The (10-1) surface of Mg5GaSn [C2/m] was studied in RPBE, where its DFT (RPBE) adsorption energy for H* equals -0.26 eV. Within RPBE, the (10-11) surface of Ba2Mg15Al2 [R-3m] is found to have a DFT (RPBE) adsorption energy for H* of -0.30 eV. Within RPBE, the (100) face of SrPd₂Zn₃ [Cmcm, No. 63] is found to have a DFT (RPBE) adsorption energy for H* of -0.01 eV. MgRuB [Fddd, No. 70] was studied in RPBE (remark: −0.84 eV on another face), where its DFT (RPBE) adsorption energy for H* equals -0.638 eV. Within RPBE, the (010) face of Cu₂CdGeTe₃S [Cm, No. 8] is found to have a DFT (RPBE) adsorption energy for H* of 0.58 eV. Within RPBE, the (112) face of Rh₂NbGa [I4/mmm, No. 139] is found to have a DFT (RPBE) adsorption energy for H* of -0.40 eV, a DFT (RPBE) adsorption energy for S* of -1.679 eV and a RPBE adsorption energy of H relative to that of S of 1.28 eV. Within RPBE, the (10-1) surface of UCuSb2 [P21/m] is found to have a DFT (RPBE) adsorption energy for H* of -0.71 eV, an OH adsorption energy (RPBE) of -1.50 eV and a difference in adsorption energy (H minus OH) calculated with the RPBE functional of 0.79 eV. Within RPBE, the (001) face of ScZrSb [I4/mmm, No. 139] is found to have a DFT (RPBE) adsorption energy for H* of 0.08 eV, a DFT (RPBE) adsorption energy for Cl* of -2.15 eV and a RPBE adsorption energy of H relative to that of Cl of 2.23 eV. The (112̄0) face of In₂Bi [P6₃/mmc, No. 194] was studied in RPBE (remark: relaxed again to a volume 10% larger than its try's), where its DFT (RPBE) adsorption energy for H* equals 0.71 eV, its OH adsorption energy (RPBE) equals 0.25 eV and its difference in adsorption energy (H minus OH) calculated with the RPBE functional equals 0.46 eV. Within RPBE, the (111) face of NiCu₃ [Pm3̄m, No. 221] is found to have a DFT (RPBE) adsorption energy for H* of -0.34 eV, a DFT (RPBE) adsorption energy for S* of -1.199 eV and a RPBE adsorption energy of H relative to that of S of 0.86 eV. The (102) face of ordered AlSb₀.₇₅As₀.₂₅ [I4̄2m, No. 121] was studied in RPBE, where its DFT (RPBE) adsorption energy for H* equals 0.80 eV. Within RPBE, the (001) face of Ta₂Se [P4/nmm, No. 129] is found to have a DFT (RPBE) adsorption energy for H* of 0.38 eV, a DFT (RPBE) adsorption energy for N* of 0.54 eV and a RPBE adsorption energy of H relative to that of N of -0.153 eV. The (001) face of NiMn₂N₂ [I4/mmm, No. 139] was studied in RPBE, where its DFT (RPBE) adsorption energy for H* equals 0.37 eV. The (0001) surface of Ta7Fe6 [R-3m] was studied in RPBE, where its DFT (RPBE) adsorption energy for H* equals -0.79 eV, its OH adsorption energy (RPBE) equals -1.56 eV and its difference in adsorption energy (H minus OH) calculated with the RPBE functional equals 0.76 eV. Within RPBE, the (0001) face of Hf₁₀In₃Sb₃ [P6̄2m, No. 189] is found to have a DFT (RPBE) adsorption energy for H* of -1.34 eV. The (101̄0) face of YMg₂ Laves phase was studied in RPBE, where its DFT (RPBE) adsorption energy for H* equals -0.758 eV, its CO adsorption energy (RPBE) equals -1.88 eV and its difference in adsorption energy (H minus CO) calculated with the RPBE functional equals 1.12 eV. Within RPBE, the (310) face of FeCo₄ [I4/m, No. 87] is found to have a DFT (RPBE) adsorption energy for H* of -0.412 eV. Within RPBE, the (0001) face of ZrAl₈C₇ [R3̄m, No. 166] is found to have a DFT (RPBE) adsorption energy for H* of -0.19 eV. The (114) face of Ba₃Ag₄Au₄ [Immm, No. 71] was studied in RPBE, where its DFT (RPBE) adsorption energy for H* equals 0.00 eV. The (101̄0) face of Sc₅MgIn₃ [P6₃/mcm, No. 193] was studied in RPBE, where its DFT (RPBE) adsorption energy for H* equals -1.10 eV. Within RPBE, the (110) face of In₂SnTe [I4̄2d, No. 122] (remark: relaxed again to a volume 11% larger than its try's) is found to have a DFT (RPBE) adsorption energy for H* of 0.55 eV. The (100) face of Mn₂Ga₅ [P4/mbm, No. 127] was studied in RPBE, where its DFT (RPBE) adsorption energy for H* equals -0.17 eV. Within RPBE, the (001) face of triclinic copper tungstate (slab: large) (remark: relaxed again to a c axis 14% longer than its try's) is found to have a DFT (RPBE) adsorption energy for H* of -1.31 eV. The (001) face of Cu₂GeSe₃ (copper germanium selenide) [Cc, No. 9] was studied in RPBE, where its DFT (RPBE) adsorption energy for H* equals 0.04 eV, its DFT (RPBE) adsorption energy for S* equals 0.44 eV and its RPBE adsorption energy of H relative to that of S equals -0.40 eV.